LuSeCl [P21/c]
functional: PBE
E_form: -1.9 eV/atom

V3GeN [Cmcm]
functional: r²SCAN
E_form: -0.8 eV/atom

Ga2LiIBr6 [C2]
functional: r²SCAN+rVV10
E_form: -1.0 eV/atom

Ca2Al2B4O11 [P-1]
functional: r²SCAN
E_form: -3.0 eV/atom

AlGaLa [I41md]
functional: r²SCAN
E_form: -0.7 eV/atom

La5S8I15 [Cm]
functional: r²SCAN
E_form: -1.3 eV/atom

GaCuNa2F7 [Imma]
functional: r²SCAN
E_form: -2.7 eV/atom

Mg2BaO3 [Immm]
functional: r²SCAN
E_form: -2.9 eV/atom

stannite SnMgCu2Se4
functional: r²SCAN
E_form: -0.6 eV/atom

K2MnCrO4 [I-4]
functional: r²SCAN
E_form: -2.0 eV/atom

InZn2AgS4 [I-4]
functional: r²SCANh
E_form: -0.8 eV/atom

Hf4Cr3S8 [C2/m]
functional: r²SCAN
E_form: -1.4 eV/atom